DFT results

r2SCAN meta-GGA gives the F-decorated O vacancy close to the interface of Al2O3 on Si(001) (0.2 Å into the amorphous Al2O3 from interface 1, the upper (001) face of Si against Al2O3) (remark: one site in one model; not checked against measurements) a binding energy (positive if bound) relative to interstitial F 7.1 Å into the amorphous Al2O3 (Fermi level at the VBM of Si) of 0.41 eV, a binding energy (positive if bound) relative to interstitial F 7.1 Å into the amorphous Al2O3 (Fermi level at mid-gap of Si) of -0.35 eV and a binding energy (positive if bound) relative to interstitial F 7.1 Å into the amorphous Al2O3 (Fermi level at the CBM of Si) of -0.63 eV.